1. ZnMg2O3 (Cmc21): DFT-r2SCAN √⟨u_a²⟩ of O at 298 K 0.078 Å, r.m.s. amplitude of vibration of oxygen parallel to the b axis at 298 K 0.077 Å, square root of the c-axis mean-square displacement (MSD) of O at 298 K 0.083 Å
2. SiO2 (I-42d): DFT-r2SCAN square root of the c-axis mean-square displacement (MSD) of Si at 298 K 0.080 Å, rms displacement of Si perpendicular to c at 298 K 0.083 Å, square root of the c-axis mean-square displacement (MSD) of O at 298 K 0.119 Å, rms displacement of O perpendicular to c at 298 K 0.110 Å
3. FeVO4·H2O (P-1): r2SCAN+U √⟨u_a²⟩ of O at 298 K 0.103 Å, r.m.s. amplitude of vibration of oxygen parallel to the b axis at 298 K 0.099 Å, square root of the c-axis mean-square displacement (MSD) of O at 298 K 0.116 Å, √⟨u_a²⟩ of H at 298 K 0.150 Å, r.m.s. amplitude of vibration of hydrogen parallel to the b axis at 298 K 0.153 Å, square root of the c-axis mean-square displacement (MSD) of H at 298 K 0.250 Å
4. BTe (R-3m): r2SCAN+rVV10 square root of the c-axis mean-square displacement (MSD) of B at 298 K 0.101 Å, rms displacement of B perpendicular to c at 298 K 0.081 Å, square root of the c-axis mean-square displacement (MSD) of Te at 298 K 0.096 Å, rms displacement of Te perpendicular to c at 298 K 0.072 Å
5. CrAgTe2 (R3m): r2SCAN+rVV10 square root of the c-axis mean-square displacement (MSD) of Ag at 298 K 0.106 Å, rms displacement of Ag perpendicular to c at 298 K 0.200 Å, square root of the c-axis mean-square displacement (MSD) of Cr at 298 K 0.103 Å, rms displacement of Cr perpendicular to c at 298 K 0.096 Å, square root of the c-axis mean-square displacement (MSD) of Te at 298 K 0.105 Å, rms displacement of Te perpendicular to c at 298 K 0.103 Å
6. monoclinic AgSbS2 (C2/c): DFT-r2SCAN √⟨u_a²⟩ of Ag at 298 K 0.162 Å, r.m.s. amplitude of vibration of silver parallel to the b axis at 298 K 0.219 Å, square root of the c-axis mean-square displacement (MSD) of Ag at 298 K 0.191 Å, √⟨u_a²⟩ of Sb at 298 K 0.145 Å, r.m.s. amplitude of vibration of antimony parallel to the b axis at 298 K 0.138 Å, square root of the c-axis mean-square displacement (MSD) of Sb at 298 K 0.124 Å
7. WTa2Ba4O12 (R3m): DFT-r2SCAN square root of the c-axis mean-square displacement (MSD) of O at 298 K 0.087 Å, rms displacement of O perpendicular to c at 298 K 0.090 Å
8. NdS2 (P21/c): DFT-r2SCAN √⟨u_a²⟩ of Nd at 298 K 0.085 Å, r.m.s. amplitude of vibration of neodymium parallel to the b axis at 298 K 0.080 Å, square root of the c-axis mean-square displacement (MSD) of Nd at 298 K 0.080 Å, √⟨u_a²⟩ of S at 298 K 0.086 Å, r.m.s. amplitude of vibration of sulfur parallel to the b axis at 298 K 0.092 Å, square root of the c-axis mean-square displacement (MSD) of S at 298 K 0.087 Å
9. Cr2CaBa2O6 (I4/mmm): r2SCAN+U square root of the c-axis mean-square displacement (MSD) of Ba at 298 K 0.076 Å, rms displacement of Ba perpendicular to c at 298 K 0.071 Å, square root of the c-axis mean-square displacement (MSD) of Ca at 298 K 0.081 Å, rms displacement of Ca perpendicular to c at 298 K 0.075 Å, square root of the c-axis mean-square displacement (MSD) of Cr at 298 K 0.068 Å, rms displacement of Cr perpendicular to c at 298 K 0.058 Å
10. 3R-CuLaO2: DFT-r2SCAN square root of the c-axis mean-square displacement (MSD) of La at 298 K 0.126 Å, rms displacement of La perpendicular to c at 298 K 0.074 Å, square root of the c-axis mean-square displacement (MSD) of Cu at 298 K 0.086 Å, rms displacement of Cu perpendicular to c at 298 K 0.129 Å, square root of the c-axis mean-square displacement (MSD) of O at 298 K 0.090 Å, rms displacement of O perpendicular to c at 298 K 0.104 Å
11. Sc3S2 (R-3m): DFT-r2SCAN square root of the c-axis mean-square displacement (MSD) of Sc at 298 K 0.083 Å, rms displacement of Sc perpendicular to c at 298 K 0.087 Å, square root of the c-axis mean-square displacement (MSD) of S at 298 K 0.080 Å, rms displacement of S perpendicular to c at 298 K 0.076 Å
12. CaNbSbO6 (P-31c): DFT-r2SCAN square root of the c-axis mean-square displacement (MSD) of Ca at 298 K 0.081 Å, rms displacement of Ca perpendicular to c at 298 K 0.096 Å, square root of the c-axis mean-square displacement (MSD) of Nb at 298 K 0.107 Å, rms displacement of Nb perpendicular to c at 298 K 0.068 Å, square root of the c-axis mean-square displacement (MSD) of Sb at 298 K 0.081 Å, rms displacement of Sb perpendicular to c at 298 K 0.066 Å
13. monoclinic Pt3Si: DFT-r2SCAN √⟨u_a²⟩ of Pt at 298 K 0.073 Å, r.m.s. amplitude of vibration of platinum parallel to the b axis at 298 K 0.072 Å, square root of the c-axis mean-square displacement (MSD) of Pt at 298 K 0.072 Å, √⟨u_a²⟩ of Si at 298 K 0.075 Å, r.m.s. amplitude of vibration of silicon parallel to the b axis at 298 K 0.085 Å, square root of the c-axis mean-square displacement (MSD) of Si at 298 K 0.076 Å
14. SnCsF3 (Pnma): DFT-r2SCAN √⟨u_a²⟩ of Cs at 298 K 0.185 Å, r.m.s. amplitude of vibration of cesium parallel to the b axis at 298 K 0.156 Å, square root of the c-axis mean-square displacement (MSD) of Cs at 298 K 0.156 Å, √⟨u_a²⟩ of Sn at 298 K 0.158 Å, r.m.s. amplitude of vibration of tin parallel to the b axis at 298 K 0.125 Å, square root of the c-axis mean-square displacement (MSD) of Sn at 298 K 0.148 Å
15. Sr4SnSe5 (I4): r2SCAN+rVV10 square root of the c-axis mean-square displacement (MSD) of Sr at 298 K 0.102 Å, rms displacement of Sr perpendicular to c at 298 K 0.102 Å, square root of the c-axis mean-square displacement (MSD) of Sn at 298 K 0.111 Å, rms displacement of Sn perpendicular to c at 298 K 0.134 Å, square root of the c-axis mean-square displacement (MSD) of Se at 298 K 0.104 Å, rms displacement of Se perpendicular to c at 298 K 0.104 Å
16. PtMgTeO6 (P42nm): DFT-r2SCAN square root of the c-axis mean-square displacement (MSD) of Mg at 298 K 0.058 Å, rms displacement of Mg perpendicular to c at 298 K 0.069 Å, square root of the c-axis mean-square displacement (MSD) of Pt at 298 K 0.043 Å, rms displacement of Pt perpendicular to c at 298 K 0.047 Å, square root of the c-axis mean-square displacement (MSD) of Te at 298 K 0.044 Å, rms displacement of Te perpendicular to c at 298 K 0.049 Å
17. TiSc4N4 (I4/m): DFT-r2SCAN square root of the c-axis mean-square displacement (MSD) of Sc at 298 K 0.057 Å, rms displacement of Sc perpendicular to c at 298 K 0.056 Å, square root of the c-axis mean-square displacement (MSD) of Ti at 298 K 0.064 Å, rms displacement of Ti perpendicular to c at 298 K 0.060 Å, square root of the c-axis mean-square displacement (MSD) of N at 298 K 0.065 Å, rms displacement of N perpendicular to c at 298 K 0.064 Å
18. AlMgLa3Se7 (P63): r2SCAN+rVV10 square root of the c-axis mean-square displacement (MSD) of La at 298 K 0.107 Å, rms displacement of La perpendicular to c at 298 K 0.095 Å, square root of the c-axis mean-square displacement (MSD) of Mg at 298 K 0.098 Å, rms displacement of Mg perpendicular to c at 298 K 0.102 Å, square root of the c-axis mean-square displacement (MSD) of Al at 298 K 0.087 Å, rms displacement of Al perpendicular to c at 298 K 0.103 Å
19. Bi2Ca3Te6 (R-3m): r2SCAN+rVV10 square root of the c-axis mean-square displacement (MSD) of Ca at 298 K 0.111 Å, rms displacement of Ca perpendicular to c at 298 K 0.106 Å, square root of the c-axis mean-square displacement (MSD) of Bi at 298 K 0.126 Å, rms displacement of Bi perpendicular to c at 298 K 0.112 Å, square root of the c-axis mean-square displacement (MSD) of Te at 298 K 0.108 Å, rms displacement of Te perpendicular to c at 298 K 0.102 Å
20. YAgTe2 (P-421m): r2SCAN+rVV10 square root of the c-axis mean-square displacement (MSD) of Ag at 298 K 0.165 Å, rms displacement of Ag perpendicular to c at 298 K 0.158 Å, square root of the c-axis mean-square displacement (MSD) of Y at 298 K 0.108 Å, rms displacement of Y perpendicular to c at 298 K 0.108 Å, square root of the c-axis mean-square displacement (MSD) of Te at 298 K 0.110 Å, rms displacement of Te perpendicular to c at 298 K 0.110 Å
21. PtMgBa3O6 (R-3c): DFT-r2SCAN square root of the c-axis mean-square displacement (MSD) of Ba at 298 K 0.082 Å, rms displacement of Ba perpendicular to c at 298 K 0.077 Å, square root of the c-axis mean-square displacement (MSD) of Mg at 298 K 0.075 Å, rms displacement of Mg perpendicular to c at 298 K 0.082 Å, square root of the c-axis mean-square displacement (MSD) of Pt at 298 K 0.056 Å, rms displacement of Pt perpendicular to c at 298 K 0.059 Å
22. Pr4K5Si4O16F (I-4): DFT-r2SCAN square root of the c-axis mean-square displacement (MSD) of O at 298 K 0.092 Å, rms displacement of O perpendicular to c at 298 K 0.091 Å, square root of the c-axis mean-square displacement (MSD) of F at 298 K 0.104 Å, rms displacement of F perpendicular to c at 298 K 0.115 Å
23. CuTi2O5 (C2/c): DFT-r2SCAN √⟨u_a²⟩ of Cu at 298 K 0.086 Å, r.m.s. amplitude of vibration of copper parallel to the b axis at 298 K 0.065 Å, square root of the c-axis mean-square displacement (MSD) of Cu at 298 K 0.067 Å, √⟨u_a²⟩ of Ti at 298 K 0.067 Å, r.m.s. amplitude of vibration of titanium parallel to the b axis at 298 K 0.073 Å, square root of the c-axis mean-square displacement (MSD) of Ti at 298 K 0.067 Å
24. Sr6YMnB6O18 (P-1): r2SCAN+U √⟨u_a²⟩ of O at 298 K 0.095 Å, r.m.s. amplitude of vibration of oxygen parallel to the b axis at 298 K 0.094 Å, square root of the c-axis mean-square displacement (MSD) of O at 298 K 0.097 Å